{"formula": "amorphous Al2O3 with 7.2 OH per nm²", "case": "surface O atom (bonded to H and 2 Al; donating an H bond to O; 2.6 Å below the adsorbate-free surface's top heavy atom) beside intact adsorbed HfI4, coverage 0.90 per nm²", "xc": "r2SCAN on r2SCAN+rVV10 geometries", "remark": "one small patch, and a learned potential made the glass; the surface is metastable, as it has a lower form; a bond of the surface opens", "initial-state Bader charge of O (no core hole) [e]": -1.55, "QTAIM charge of O in the presence of the core hole, including the hole's charge [e]": -0.94}
{"formula": "GaMe2Cl adsorbed on α-cristobalite SiO2(101) with 4.9 single silanols per nm²", "case": "coverage 0.61 per nm², intact", "xc": "r2SCAN+rVV10", "surface preparation energy (distortion to the adsorption geometry) [eV]": 0.30, "deformation energy of the adsorbate [eV]": 0.22, "adsorbate-surface interaction energy relative to the deformed fragments [eV]": -1.66, "nonlocal correlation contribution to the adsorption energy (dispersion) [eV]": -0.28}
{"formula": "gas-phase dissociative ionization e⁻ + B(OEt)3 → B(OEt)2⁺ + OEt + 2 e⁻", "xc": "PBE0-D3(BJ)//ωB97X-D3(BJ)", "remark": "not checked against measurements; a structure keeps a stray imaginary mode", "thermochemical onset at 0 K [eV]": 11.26}
{"formula": "Zn₂SiO₄ glass", "case": "reaction Si-O + HF → Si-F + H-O of one molecule with one Si-O bond, at one 1.6 Å bond picked for a low transition state, with the attacked Si bonded to 4 O, and the leaving O to 1 Si and 1 Zn at an angle of 109° to the bond, with the molecule beside it, before it reacts", "xc": "r2SCAN+rVV10", "remark": "a learned potential made the glass; other bonds change too; the molecule is no longer intact at the start", "Si–O distance for the scissile bond (attacked to departing atom) [Å]": 1.63, "r(Si_attacked–F_molecule) [Å]": 3.33, "F(molecule)–H(transferred) distance [Å]": 1.24, "separation between the departing oxygen and the hydrogen being transferred [Å]": 1.08}
{"formula": "an isolated pair of neutral He and Hf atoms", "case": "lowest electronic state found, head-on collision, by centre-of-mass energy", "xc": "scalar-relativistic ωB97M-V", "remark": "not checked against measurements", "turning-point distance for a collision energy of 300 eV [Å]": 0.4675, "turning-point distance for a collision energy of 1000 eV [Å]": 0.2951, "turning-point distance for a collision energy of 3000 eV [Å]": 0.1817}
{"formula": "clean (0001)-oriented surface of La₂O₃ in the hexagonal phase", "case": "reaction La* + Hhfac(g) → La(hfac)* + H* (on O) at a top La atom (originally bonded to 6 O), 1.20 nm² cell", "xc": "r2SCAN+rVV10", "remark": "not checked against measurements", "ligand uptake energy (negative = exothermic) [eV]": -2.38}
{"formula": "layered hexagonal (held flat) GaN with Sc on 41.7% of the cation sites, with the dopants filling whole columns along c", "case": "stress-free, Ga28Sc20N48 cell", "xc": "r2SCAN+rVV10", "remark": "not checked against measurements", "relative energy (wurtzite phase = 0) [meV per formula unit]": 146.0}
{"formula": "Bi adatom on free-standing monolayer InSe", "xc": "dielectric-dependent range-separated hybrid r2SCAN", "highest accessible stable charge state q [e]": 1, "most negative stable charge state [e]": 0.00}
{"formula": "reaction in which OH⁻ cleaves the B–O bond of the borosilicate glass model fragment B(OH)₂-OSi(OH)₃ in an aqueous medium", "case": "3 further explicit waters, etchant at 1 mol/L, associative path", "xc": "B3LYP-D4/C-PCM", "remark": "this method missed its lab check", "Gibbs energy change at 25 °C on going from the structure at the foot of the ωB97M-V barrier to the one at its top [kJ mol⁻¹]": 44.0}
{"formula": "P42/mnm SnO₂ with [Si_Sn] = 1.1×10²¹ cm⁻³ (4.17% of Sn sites)", "case": "periodic array of neutral dopants, at the undoped r2SCAN lattice, no spin-orbit coupling", "xc": "r²SCAN", "remark": "not checked against measurements", "CB group velocity divided by that of the pristine host, corrected for supercell folding and taken at the level one electron per impurity atom would reach": 0.99, "Bloch character of the unfolded conduction band at the filling level for one electron per dopant atom [%]": 98, "silicon admixture in the conduction band at the level reached if each dopant gave one electron [%]": 0.9, "site-projected conduction-band weight (replaced atom, before doping, at the level reached with one electron per dopant) [%]": 2.2}
{"formula": "wurtzite GaN with 16.7% Ca and 16.7% Hf on the cation sublattice", "case": "(0001) film at -2% biaxial strain, one quasi-random Ga32Ca8Hf8N48 cell", "xc": "r2SCAN+rVV10", "remark": "this method missed its lab check", "ε∞ (E ⊥ c)": 5.74, "electronic contribution-only relative permittivity ε∞,33, 3 ∥ c": 5.92}
{"formula": "model 3 of a 4H-SiC slab with SiO₂-covered polar surfaces", "case": "C atom (bonded to 1 O at 1.48 Å and 3 Si at 1.89 to 1.91 Å; 3.2 Å from the defect's centre; 0.8 Å into the 4H-SiC from the interface at the C face (000-1) of 4H-SiC) at a C dangling bond (backed by three Si) with added F (charge 0; at the interface at the C face (000-1) of 4H-SiC) in a stack", "xc": "HSE06", "remark": "one small model of the interface", "q_IAO(C) in the ground state [e]": -0.56}
{"formula": "zinc-blende BP", "case": "B-site Ta (TaB), charge +2, Ta relaxed off the site, no free-carrier scattering, 1e20 defects/cm³, 300 K, relaxation-time approximation", "xc": "HSE06 (partly with r2SCAN force constants) + T-matrix and Boltzmann transport", "remark": "the same calculation in r2SCAN missed its lab check on dopants that give free carriers; from a small supercell, whose images affect the defect strongly", "phonon frequency at 50% cumulative lattice thermal conductivity [THz]": 5.9, "phonon mean free path at 50% cumulative thermal conductivity [nm]": 61}
{"formula": "the reaction CCC* → C2* + C* on Ru(10-11)", "xc": "harmonic transition-state theory on rev-vdW-DF2", "remark": "this method missed its lab check on barriers", "log10 k_fwd (s⁻¹) at 200 °C": 4.5, "log10 k_fwd (s⁻¹) at 300 °C": 6.1, "log10 k_fwd (s⁻¹) at 400 °C": 7.1, "lg(k_rev/s⁻¹) at 300 °C, site-normalised, unit coverages": 0.0}
{"formula": "amorphous In-Ga-Zn oxide (In:Ga:Zn = 2:1:1)", "case": "O atom (bonded to 1 In and 2 Ga; 3.38 Å from the defect) at an O vacancy (charge 0; the missing O was bonded to 1 In, 1 Ga and 2 Zn; nearest metals In at 1.5 Å, Ga at 1.8 Å, Zn at 1.8 Å, Zn at 2.8 Å and Ga at 3.7 Å)", "xc": "HSE06 on r2SCAN geometries", "remark": "such values missed their lab check; a learned potential made the glass; the sign means little, as η is near 1", "¹⁷O C_Q [MHz]": 5.14}
{"formula": "one F atom replacing one O atom in amorphous Ga-Zn oxide (Ga:Zn atomic ratio 1:1)", "case": "at an O site originally bonded to Ga at 1.88 Å, Ga at 1.88 Å, Ga at 1.97 Å", "xc": "DD-PBE0", "remark": "a learned potential made the glass; not checked against measurements; one site in one model", "(+/-) thermodynamic transition level below the conduction band edge [eV]": 0.45}
{"formula": "pristine W(110)", "case": "1-octanethiol adsorbed, 1.48 nm² cell, gas at 10 Pa", "xc": "transition-state theory on optB88-vdW//r2SCAN+rVV10", "remark": "not checked against measurements", "log10 of the equilibrium fractional coverage of the molecular (non-dissociated) precursor state at 250 °C, ignoring its reactions": 0.0}
{"formula": "an isolated pair of neutral He and Mn atoms", "case": "lowest electronic state found, the interaction energy over the bare nuclei's repulsion", "xc": "scalar-relativistic r2SCAN", "remark": "not checked against measurements", "V(r)/[Z₁Z₂e²/(4πε₀r)] at a separation of 0.05 Å": 0.696, "V(r)/[Z₁Z₂e²/(4πε₀r)] at a separation of 0.07 Å": 0.617, "V(r)/[Z₁Z₂e²/(4πε₀r)] at a separation of 0.1 Å": 0.522, "V(r)/[Z₁Z₂e²/(4πε₀r)] at a separation of 0.125 Å": 0.460, "V(r)/[Z₁Z₂e²/(4πε₀r)] at a separation of 0.15 Å": 0.410, "V(r)/[Z₁Z₂e²/(4πε₀r)] at a separation of 0.2 Å": 0.328}
{"formula": "a parallel bilayer of BN in Ab Bc stacking", "case": "at +1% biaxial strain, sites lettered from the bottom, anions in capitals", "xc": "rev-vdW-DF2 with spin-orbit coupling", "remark": "not checked against measurements", "K-point valence band edge referenced to the upper vacuum level [eV]": -5.934, "layer-projected weight of the valence band maximum (VBM) on layer 1 from the bottom [%]": 100, "layer-projected weight of the valence band maximum (VBM) on layer 2 from the bottom [%]": 0.00, "conduction band minimum at M relative to the top vacuum level [eV]": -1.541, "layer 1 contribution to the CBM (layers counted from the bottom) [%]": 36, "layer 2 contribution to the CBM (layers counted from the bottom) [%]": 64}
{"formula": "β-Si₃N₄(0001) with surface group densities of 6.0 nm⁻² (OH) and 6.0 nm⁻² (NH)", "case": "reaction O-H* + Hf(NMe2)4 → O-Hf(NMe2)3* + HNMe2 (Hf(NMe2)4 = tetrakis(dimethylamido)hafnium), 1.50 nm² cell", "xc": "HSE06-D3(BJ)//r2SCAN+rVV10", "remark": "not checked against measurements; the slab has a lower form", "final-state energy with products adsorbed, relative to reactants at infinite separation [eV]": -1.92, "overall reaction energy, separated reactants to separated products [eV]": -1.73, "desorption energy E_des of the gas-phase product [eV]": 0.19}
{"formula": "rutile GeO2", "sg": "P42/mnm", "case": "vacancy of O, charge +1, spin 1/2, about C2v symmetry, nucleus: Ge with 6 O at 1.87 to 1.91 Å, 3.42 Å from the atom with the most spin, mean of 4 alike", "xc": "DD-PBE0 on HSE06 geometries", "remark": "this charge is never the stable one; the isotropic part lacks core polarization", "⁷³Ge Fermi contact hyperfine interaction [MHz]": -10.6, "⁷³Ge dipolar hyperfine constant T (A∥ = a_iso + 2T) [MHz]": -0.27}
{"formula": "amorphous oxide with a metal composition of In:Ga:Zn = 4:2:3", "case": "Ga atom (bonded to 6 O; to 5 O without the defect; 3.86 Å from the defect) at interstitial H (charge -1; as H on metal; nearest metals Zn at 1.6 Å, Zn at 2.0 Å, Ga at 2.5 Å, In at 3.2 Å and In at 3.2 Å)", "xc": "r²SCAN", "remark": "such values missed their lab check; a learned potential made the glass; usually not the lowest form at this charge", "⁷¹Ga quadrupole coupling C_Q (eQV_zz/h) [MHz]": 20.2, "quadrupole asymmetry parameter η": 0.06}
{"formula": "SiC", "sg": "P6₃mc", "case": "(4,1) stacking fault on (0001), 4H polytype, Zhdanov numbers counted towards the Si face", "xc": "HSE06 on r2SCAN geometries", "remark": "not checked against measurements", "fault energy per unit area [mJ/m²]": 17.6}
{"formula": "Cu₂O(100) with 5.6 bridging OH per 100 Å² (model for the native oxide on copper)", "case": "reaction OH* + aniline → NHPh* + H2O, 1.43 nm² cell, gas at 10 Pa", "xc": "transition-state theory on HSE06-D3(BJ)//r2SCAN+rVV10", "remark": "r2SCAN+rVV10 missed its lab check on sticking probabilities", "kB T² d ln k/dT for the reaction from the adsorbed state at 250 °C [eV]": 0.72, "base-10 logarithm of the unimolecular rate constant from the adsorbed state in s⁻¹ at 250 °C": 5.4, "decadic logarithm of the reverse reaction rate constant, k in s⁻¹, at 250 °C": 4.4, "log10 of the reaction probability per surface collision at 250 °C": -3.8}
{"formula": "the reaction CH4* → CH3* + H* on Al/Ni-terminated NiAl(110) precovered with 5.3 CH3 per nm²", "case": "0.94 nm² cell", "xc": "harmonic transition-state theory on RPBE//rev-vdW-DF2", "log10 k_fwd (s⁻¹) at 200 °C": -6.6, "log10 k_fwd (s⁻¹) at 300 °C": -3.6, "log10 k_fwd (s⁻¹) at 400 °C": -1.5, "lg(k_rev/s⁻¹) at 300 °C, site-normalised, unit coverages": 7.0, "common logarithm of the reaction probability per surface collision from the gas phase at 300 °C, layer blocking not included": -16.9}
{"formula": "CH₂CHCHC adsorbed on Al-terminated γ-TiAl(110)", "xc": "optB88-vdW//rev-vdW-DF2", "remark": "the same calculation in rev-vdW-DF2 missed its lab check", "formation energy ΔEf with respect to gaseous CH₄ and H₂ [eV]": 3.86}
{"formula": "Al₃Ta", "sg": "I4/mmm", "case": "randomly distributed Ta vacancies, D022 structure, 6.2 per 100 lattice sites, or 25% of the Ta sites, atoms at rest, averaged over directions", "xc": "r2SCAN + Kubo-Greenwood on PBEsol geometries", "remark": "not checked against measurements; the true value may be far higher, owing to localization; may be somewhat high, as the method gives the perfect crystal a resistivity too; the host has few or slow carriers, so it may be off severalfold; spin-orbit coupling, which is left out, would probably raise it", "ρ_res [μΩ·cm]": 303, "residual electrical resistivity normalized by defect concentration [μΩ cm per % of sites]": 48}
{"formula": "gas-phase reaction [Be(NEtMe)2]2 → 2 Be(NEtMe)2", "xc": "a collision-limit estimate on ωB97M(2)//PBE0-D3(BJ)", "remark": "not checked against measurements", "log₁₀ of the upper-bound high-pressure-limit rate coefficient in s⁻¹ at 200 °C": -2.8, "log₁₀ of the upper-bound high-pressure-limit rate coefficient in s⁻¹ at 300 °C": 1.3, "log₁₀ of the upper-bound high-pressure-limit rate coefficient in s⁻¹ at 400 °C": 4.3}
{"formula": "gaseous InOF", "case": "name: fluorooxoindium", "xc": "binary-encounter-Bethe (BEB) theory on Hartree-Fock orbitals with an ωB97M-V threshold", "remark": "not checked against measurements", "⟨σ_ion v⟩ for Maxwellian electrons at kT_e = 2 eV [m³/s]": 1.9e-16, "⟨σ_ion v⟩ for Maxwellian electrons at kT_e = 3 eV [m³/s]": 1.4e-15, "⟨σ_ion v⟩ for Maxwellian electrons at kT_e = 5 eV [m³/s]": 8.6e-15, "⟨σ_ion v⟩ for Maxwellian electrons at kT_e = 10 eV [m³/s]": 4.3e-14}
{"formula": "reaction ReF₂(g) + e⁻ → ReF(g) + F⁻(g)", "xc": "CCSD(T)//ωB97X-D3(BJ)", "remark": "not checked against measurements; a ground state's spin is unsure", "thermochemical onset at 0 K [eV]": 1.99}
{"formula": "AlN", "case": "Al-site W (WAl), charge +3", "xc": "PBEsol", "separation between the tungsten atom and each of its 3 nearest nitrogen atoms [Å]": 1.88, "W–N bond-stretching force constant (3 nearest N neighbours) [eV/Å²]": 24.8, "separation between tungsten and its 4th closest neighboring nitrogen atom [Å]": 1.88, "spring constant along the line from tungsten to the 4th closest nitrogen atom [eV/Å²]": 23.2}
{"formula": "hydroxylated m-HfO₂(-111) slab with 2.3 singly coordinated and 2.3 bridge-bonded OH groups per nm² of surface", "case": "C atom (in C6H18HfN3O3; bonded to 3 H and N; one of 5 alike) of the adsorbed product of the step O-Hf(NMe2)3* + O3 → O-Hf(NMe2)2(NMeCH2-OOOH)* (earlier: Hf(NMe2)4 binds at O-H and loses NMe2 as HNMe2), coverage 0.76 per nm²", "xc": "HSE06 ΔSCF on r2SCAN+rVV10 geometries", "remark": "not checked against measurements; the product may have lower forms", "ΔEB(C 1s) vs. C bonded to 3 H and 1 N in Hf(NMe2)4(g) [eV]": -0.73}